Crystal	Space group	System	Functional	Remark	Specific surface energy [J/m²]
VCr	Fd-3m, #227	(1 1 1)-oriented surface, 13.3-Å-thick slab	r²SCAN	-	3.45
AgInSeTe	Cc, #9	(0 1 0)-oriented surface, 4.4-Å-thick slab	WC	doubtful: it includes the strain energy of another functional's geometry	0.31
PuRh3	Pm-3m	(111) surface, 4.5 Å film	LDA	-	2.23
BaIr8P4	I4/m, #87	(1 1 0)-oriented surface, 22.0-Å-thick slab	r²SCAN+SOC	doubtful: it includes the strain energy of another functional's geometry	1.87
VAu3	P4/nmm, #129	(0 0 1)-oriented surface, 13.3-Å-thick slab	GGA-PBEsol	-	1.33
Hf2ZrIrN	Cmcm, #63	(1 1 0)-oriented surface, 6.2-Å-thick slab	PET-OMat-S (machine-learned potential)	-	1.81
Ta4Ir	I4/m	(100) surface, 10.7 Å film	r²SCAN	-	2.88
Mg3Ir2PdIn3	P-62m	(10-10) surface, 6.6 Å film	r²SCAN+SOC	-	1.35
HgC4N2H4Br2	C2/m, #12	(1 0 0)-oriented surface, 11.9-Å-thick slab	GGA-PBEsol	-	0.05
La5CoAu2	Pbam, #55	(1 0 0)-oriented surface, 4.5-Å-thick slab	r²SCAN	-	0.70
ordered Hf0.5Ti0.5NiSi	R3m, #160	(11-20)-oriented surface, 4.0-Å-thick slab	LDA	doubtful: it includes the strain energy of another functional's geometry	2.50
ThZrTiO6	Cm, #8	(0 1 0)-oriented surface, 5.8-Å-thick slab	SevenNet-0 (machine-learned potential)	-	0.85
TaNb9	P4/mmm	(101) surface, 12.8 Å film	AM05	doubtful: it includes the strain energy of another functional's geometry	2.74
VMo4	C2/m, #12	(1 0 0)-oriented surface, 18.9-Å-thick slab	r²SCAN+SOC	-	3.11
LaCuO3	Pbcm, #57	(1 0 0)-oriented surface, 8.0-Å-thick slab	vdW-DF-C09	doubtful: it includes the strain energy of another functional's geometry	1.10
LaSn	Cmcm	(001) surface, 6.6 Å film	HSE	doubtful: it includes the strain energy of another functional's geometry	0.89